DFT results

When As on Al's site in wurtzite AlN [P63mc] (charge -1, 1 unpaired electron) is calculated with DFT-PBEsol (remark: from a small supercell, whose images affect the defect strongly), the d(As–N) for the 2 closest N atoms is 1.97 Å, the stretching force constant between arsenic and each of its 2 nearest nitrogen atoms is 8.0 eV/Å², the 3rd shortest As–N interatomic distance is 2.45 Å, the As–N stretching force constant for the 3rd nearest N atom is 2.3 eV/Å², the As–N distance (4th nearest N atom) is 2.51 Å and the As–N stretching force constant for the 4th nearest N atom is 0.8 eV/Å².